## CrPt in P4/mmm, non-spin-polarized
PBE results
density: 15.07 g/cm³
cohesive energy: 4.94 eV/atom
states at Fermi level: 1.47 per eV per atom

## NaBe₂F₅ in Cm
r2SCAN+rVV10 results
density: 2.49 g/cm³
cohesive energy: 5.02 eV/atom

## strontia (SrO) in Pm
r2SCAN results
density: 4.43 g/cm³
energy above competing phases: 158 meV/atom
cohesive energy: 5.14 eV/atom
experiment: SrO (Fm-3m): cohesive energy 239.8 kcal/mol (atomization energy per formula unit); SrO (rock-salt, Fm-3m): density 5.1 g/cm³

## CaMnF₅ in C2/c
r2SCAN+U results
density: 3.11 g/cm³
energy above competing phases: -3 meV/atom

## FeCoRh₃Sn in I4/mmm
r2SCAN results
density: 10.49 g/cm³
energy above competing phases: 27 meV/atom
cohesive energy: 5.07 eV/atom
states at Fermi level: 0.69 per eV per atom

## Re₂SbO₆ in C2/c
r2SCAN results
density: 9.01 g/cm³
energy above competing phases: -14 meV/atom
cohesive energy: 5.47 eV/atom
states at Fermi level: 0.24 per eV per atom

## Mn₂Rh₃Ge in Immm
r2SCAN+rVV10 results
density: 9.96 g/cm³
energy above competing phases: -20 meV/atom
cohesive energy: 5.33 eV/atom
states at Fermi level: 0.21 per eV per atom

## Ti2Fe2Sn in P4/mbm
r2SCAN results
density: 6.96 g/cm³
energy above competing phases: 144 meV/atom
cohesive energy: 4.53 eV/atom
states at Fermi level: 0.62 per eV per atom